DFT results

| Formula | Space group | System | Functional | Result |
|---|---|---|---|---|
| 4H-NbSe2 | P-6m2 | sheet, 1 layer | PBE+D3(BJ) | average nearest-neighbor distance 2.602 Å; thickness between the outermost atoms 3.370 Å; cell length a 3.433 Å |
| Sn2CGe | P63mc | (10-10) surface, 13.5 Å film | DFT-PBEsol | average nearest-neighbor distance 2.306 Å; height difference between the highest and lowest nuclei in the film 13.75 Å; min. internuclear distance 2.108 Å |
| Cu₃Ni (11-20) surface | R-3m, rhombohedral | 7.5 Å film | DFT-PBEsol | average nearest-neighbor distance 2.416 Å; height difference between the highest and lowest nuclei in the film 6.149 Å; min. internuclear distance 2.324 Å |
| GaAlP2 | P3m1 | (11-20) surface, 5.7 Å film | DFT (LDA) | average nearest-neighbor distance 2.310 Å; height difference between the highest and lowest nuclei in the film 4.190 Å; min. internuclear distance 2.277 Å |
| MgAs₂O₆ (100) surface | P4₂/mnm, tetragonal | 6.7 Å film | DFT-PBEsol | average nearest-neighbor distance 1.804 Å; height difference between the highest and lowest nuclei in the film 6.623 Å; min. internuclear distance 1.683 Å |
| Zn₅S₃SeTe (010) surface | Imm2, orthorhombic | 7.9 Å film | DFT-r2SCAN | average nearest-neighbor distance 2.342 Å; height difference between the highest and lowest nuclei in the film 6.575 Å; min. internuclear distance 2.270 Å |
| monoclinic AlNbO4 | C2/m | (100) surface, 17.4 Å film | DFT-PBEsol | average nearest-neighbor distance 1.861 Å; height difference between the highest and lowest nuclei in the film 15.99 Å; min. internuclear distance 1.780 Å |
| MgSiSb2 | Pna21 | (010) surface, 13.5 Å film | DFT-PBE | average nearest-neighbor distance 2.639 Å; height difference between the highest and lowest nuclei in the film 12.36 Å; min. internuclear distance 2.483 Å |